Calculated properties

bare θ-TaN(0001), ending in Ta, Cl atom (bonded to 3 Ta of the surface; one of 3 alike) of reacted MoCl5 (split into Cl2Mo (on Ta) and 3 × Cl (on Ta)), coverage 1.12 per nm² / r2SCAN+rVV10 (remark: the surface is metastable, as it has a lower form; other products may be lower) / shortest Cl(adsorbate)–Ta(surface) bond length 2.46 Å / longest Cl–Ta bond length to the surface 2.56 Å / z coordinate relative to the highest non-hydrogen atom of the slab without adsorbate 1.8 Å